Calculations on ZrTi2Rh (Immm) with r2SCAN yield an avg. Bader charge (Zr) of 0.92 e, an avg. Bader charge (Ti) of 0.62 e and an avg. Bader charge (Rh) of -2.16 e.
With r2SCAN, we obtain for ordered Rb0.25K0.5Li0.25Pb (Cmcm) a m_e* (DOS) of 0.48 m_e, an effective conduction band density of states (300 K) of 8.2e+18 per cm³, a CB1–CB2 separation of 0.05 eV, a hole mass of 0.19 m_e, a hole DOS effective mass of 0.89 m_e and a hole effective density of states (Nv) at 300 K of 2.1e+19 per cm³.
Calculations on L21 HfMnRh2 with r2SCAN yield an ε″ (interband, 0.5 eV) of 51, an ε″ (interband, 0.75 eV) of 44, an ε″ (interband, 1 eV) of 33, an ε″ (interband, 1.25 eV) of 34, an ε″ (interband, 1.5 eV) of 26 and an ε″ (interband, 2 eV) of 17.
Calculations on LaMg2PtGe (I4mm) with r2SCAN yield a formation energy per atom of -0.84 eV atom⁻¹.
Calculations on CrNi5Sb (P4/mmm) with r2SCAN yield a net spin moment of 0.42 μB per atom.
Calculations on Mg2In2SeS4 (P-3m1) with r2SCAN+rVV10 yield a d_NN(In–S) of 2.38 Å, a d_NN(Mg–S) of 2.57 Å and a d_NN(Mg–Se) of 2.75 Å.
Calculations on tetragonal double perovskite Sr2CdWO6 with r2SCAN yield a principal component of the electric field gradient at the tungsten site of 4.67 ×10²¹ V/m² and a W quadrupolar asymmetry parameter η_Q of 0.00.
With r2SCAN, we obtain for Zr4RhAg (P4/mmm) a 4d-projected electron count per Zr site in the occupied bands of 3.0, a zirconium 4d band centre (filled states only, Fermi level at zero) of -1.65 eV, a 4d-projected electron count per Rh site in the occupied bands of 8.3, a rhodium 4d band centre (filled states only, Fermi level at zero) of -3.05 eV, a 4d-projected electron count per Ag site in the occupied bands of 9.7 and a silver 4d band centre (filled states only, Fermi level at zero) of -5.32 eV.